First-principles data

| formula | symmetry | case | theory | result |
|---|---|---|---|---|
| CuAu3Ga2Al2Te8 | P-4, #81 | temperature: 600, bands: hse06, carriers: holes, doping: 19 | AMSET without the carriers' screening of phonons (r2SCAN's bands fitted to HSE06's, with spin-orbit coupling) | AMSET-calculated hole mobility μh at 600 K 50 cm² V⁻¹ s⁻¹; AMSET-calculated p-type mobility at 600 K along the axis with the second-highest mobility 48 cm² V⁻¹ s⁻¹; fraction of hole scattering due to polar phonons in the pure crystal at 600 K 96 %; polar optical phonon scattering rate of holes in the pure crystal at 600 K 65.2 per ps; AMSET-calculated mobility at 600 K for a hole concentration of 10¹⁹ cm⁻³ 42 cm² V⁻¹ s⁻¹; AMSET electrical conductivity at 600 K for a hole concentration of 10¹⁹ cm⁻³ 67 S/cm |
| NaHgCdInTe4 | I-4, #82 | temperature: 600, bands: hse06, carriers: holes, doping: 19 | AMSET without the carriers' screening of phonons (r2SCAN's bands fitted to HSE06's, with spin-orbit coupling) | AMSET-calculated hole mobility μh at 600 K 11 cm² V⁻¹ s⁻¹; AMSET-calculated p-type mobility at 600 K along the axis with the second-highest mobility 10 cm² V⁻¹ s⁻¹; fraction of hole scattering due to polar phonons in the pure crystal at 600 K 97 %; polar optical phonon scattering rate of holes in the pure crystal at 600 K 213.2 per ps; AMSET-calculated mobility at 600 K for a hole concentration of 10¹⁹ cm⁻³ 10 cm² V⁻¹ s⁻¹; AMSET electrical conductivity at 600 K for a hole concentration of 10¹⁹ cm⁻³ 16 S/cm |
| MgCd2Sb6 | I4122, #98 | temperature: 600, bands: hse06, carriers: holes, doping: 19 | AMSET without the carriers' screening of phonons (r2SCAN's bands fitted to HSE06's, with spin-orbit coupling) | AMSET-calculated hole mobility μh at 600 K 30 cm² V⁻¹ s⁻¹; AMSET-calculated p-type mobility at 600 K along the axis with the second-highest mobility 29 cm² V⁻¹ s⁻¹; fraction of hole scattering due to polar phonons in the pure crystal at 600 K 94 %; polar optical phonon scattering rate of holes in the pure crystal at 600 K 77.2 per ps; AMSET-calculated mobility at 600 K for a hole concentration of 10¹⁹ cm⁻³ 27 cm² V⁻¹ s⁻¹; AMSET electrical conductivity at 600 K for a hole concentration of 10¹⁹ cm⁻³ 43 S/cm |
| BiScTe3 | Pnma | temperature: 600, bands: hse06, carriers: holes, doping: 19 | AMSET without the carriers' screening of phonons (r2SCAN's bands fitted to HSE06's, with spin-orbit coupling) | AMSET-calculated hole mobility μh at 600 K 9 cm² V⁻¹ s⁻¹; AMSET-calculated p-type mobility at 600 K along the axis with the second-highest mobility 5 cm² V⁻¹ s⁻¹; fraction of hole scattering due to polar phonons in the pure crystal at 600 K 97 %; polar optical phonon scattering rate of holes in the pure crystal at 600 K 219.4 per ps; AMSET-calculated mobility at 600 K for a hole concentration of 10¹⁹ cm⁻³ 9 cm² V⁻¹ s⁻¹; AMSET electrical conductivity at 600 K for a hole concentration of 10¹⁹ cm⁻³ 14 S/cm |
| CdZnAsP | P212121, #19 | temperature: 600, bands: hse06, carriers: holes, doping: 19 | AMSET without the carriers' screening of phonons (r2SCAN's bands fitted to HSE06's, with spin-orbit coupling) | AMSET-calculated hole mobility μh at 600 K 73 cm² V⁻¹ s⁻¹; AMSET-calculated p-type mobility at 600 K along the axis with the second-highest mobility 67 cm² V⁻¹ s⁻¹; fraction of hole scattering due to polar phonons in the pure crystal at 600 K 98 %; polar optical phonon scattering rate of holes in the pure crystal at 600 K 60.2 per ps; AMSET-calculated mobility at 600 K for a hole concentration of 10¹⁹ cm⁻³ 63 cm² V⁻¹ s⁻¹; AMSET electrical conductivity at 600 K for a hole concentration of 10¹⁹ cm⁻³ 101 S/cm |
| BaSn5S6 | Pmn21, #31 | temperature: 600, bands: hse06, carriers: holes, doping: 19 | AMSET without the carriers' screening of phonons (r2SCAN's bands fitted to HSE06's, with spin-orbit coupling) | AMSET-calculated hole mobility μh at 600 K 2 cm² V⁻¹ s⁻¹; AMSET-calculated p-type mobility at 600 K along the axis with the second-highest mobility 3 cm² V⁻¹ s⁻¹; fraction of hole scattering due to polar phonons in the pure crystal at 600 K 95 %; polar optical phonon scattering rate of holes in the pure crystal at 600 K 439.3 per ps; AMSET-calculated mobility at 600 K for a hole concentration of 10¹⁹ cm⁻³ 2 cm² V⁻¹ s⁻¹; AMSET electrical conductivity at 600 K for a hole concentration of 10¹⁹ cm⁻³ 4 S/cm |
| ZnAl2SnSb4 | I-42m, #121 | temperature: 600, bands: hse06, carriers: holes, doping: 19 | AMSET without the carriers' screening of phonons (r2SCAN's bands fitted to HSE06's, with spin-orbit coupling) | AMSET-calculated hole mobility μh at 600 K 239 cm² V⁻¹ s⁻¹; AMSET-calculated p-type mobility at 600 K along the axis with the second-highest mobility 242 cm² V⁻¹ s⁻¹; fraction of hole scattering due to polar phonons in the pure crystal at 600 K 80 %; polar optical phonon scattering rate of holes in the pure crystal at 600 K 15.7 per ps; AMSET-calculated mobility at 600 K for a hole concentration of 10¹⁹ cm⁻³ 144 cm² V⁻¹ s⁻¹; AMSET electrical conductivity at 600 K for a hole concentration of 10¹⁹ cm⁻³ 230 S/cm |
| MgTe9 | C2, #5 | temperature: 600, bands: hse06, carriers: holes, doping: 19 | AMSET without the carriers' screening of phonons (r2SCAN's bands fitted to HSE06's, with spin-orbit coupling) | AMSET-calculated hole mobility μh at 600 K 27 cm² V⁻¹ s⁻¹; AMSET-calculated p-type mobility at 600 K along the axis with the second-highest mobility 31 cm² V⁻¹ s⁻¹; fraction of hole scattering due to polar phonons in the pure crystal at 600 K 86 %; polar optical phonon scattering rate of holes in the pure crystal at 600 K 56.9 per ps; AMSET-calculated mobility at 600 K for a hole concentration of 10¹⁹ cm⁻³ 24 cm² V⁻¹ s⁻¹; AMSET electrical conductivity at 600 K for a hole concentration of 10¹⁹ cm⁻³ 39 S/cm |
| Ag2InAlTe4 | I-4 | temperature: 600, bands: hse06, carriers: holes, doping: 19 | AMSET without the carriers' screening of phonons (r2SCAN's bands fitted to HSE06's, with spin-orbit coupling) | AMSET-calculated hole mobility μh at 600 K 31 cm² V⁻¹ s⁻¹; AMSET-calculated p-type mobility at 600 K along the axis with the second-highest mobility 29 cm² V⁻¹ s⁻¹; fraction of hole scattering due to polar phonons in the pure crystal at 600 K 92 %; polar optical phonon scattering rate of holes in the pure crystal at 600 K 85.7 per ps; AMSET-calculated mobility at 600 K for a hole concentration of 10¹⁹ cm⁻³ 25 cm² V⁻¹ s⁻¹; AMSET electrical conductivity at 600 K for a hole concentration of 10¹⁹ cm⁻³ 39 S/cm |
| MgGa2SiAs4 | I-42m, #121 | - | AMSET without the carriers' screening of phonons (r2SCAN's bands fitted to HSE06's, with spin-orbit coupling) | AMSET-calculated hole mobility μh at 600 K 67 cm² V⁻¹ s⁻¹; AMSET-calculated p-type power factor maximized over carrier concentration at 600 K 29.6 μW/(cm K²); p-type Seebeck coefficient S (10¹⁹ cm⁻³, 600 K, AMSET) 382 μV/K; figure of merit zT at 600 K and optimal hole doping, using an assumed value of κl 0.87; AMSET-calculated p-type mobility at 600 K along the axis with the second-highest mobility 63 cm² V⁻¹ s⁻¹; polar optical phonon scattering rate of holes in the pure crystal at 600 K 43.9 per ps |
| CdBr | P63/mmc | temperature: 600, bands: hse06, carriers: holes, doping: 19 | AMSET without the carriers' screening of phonons (r2SCAN's bands fitted to HSE06's, with spin-orbit coupling) | AMSET-calculated hole mobility μh at 600 K 2 cm² V⁻¹ s⁻¹; AMSET-calculated p-type mobility at 600 K along the axis with the second-highest mobility 2 cm² V⁻¹ s⁻¹; fraction of hole scattering due to polar phonons in the pure crystal at 600 K 96 %; polar optical phonon scattering rate of holes in the pure crystal at 600 K 522.0 per ps; AMSET-calculated mobility at 600 K for a hole concentration of 10¹⁹ cm⁻³ 2 cm² V⁻¹ s⁻¹; AMSET electrical conductivity at 600 K for a hole concentration of 10¹⁹ cm⁻³ 3 S/cm |
| Au2InAlTe4 | I222, #23 | temperature: 600, bands: hse06, carriers: holes, doping: 19 | AMSET without the carriers' screening of phonons (r2SCAN's bands fitted to HSE06's, with spin-orbit coupling) | AMSET-calculated hole mobility μh at 600 K 15 cm² V⁻¹ s⁻¹; AMSET-calculated p-type mobility at 600 K along the axis with the second-highest mobility 13 cm² V⁻¹ s⁻¹; fraction of hole scattering due to polar phonons in the pure crystal at 600 K 78 %; polar optical phonon scattering rate of holes in the pure crystal at 600 K 96.4 per ps; AMSET-calculated mobility at 600 K for a hole concentration of 10¹⁹ cm⁻³ 12 cm² V⁻¹ s⁻¹; AMSET electrical conductivity at 600 K for a hole concentration of 10¹⁹ cm⁻³ 19 S/cm |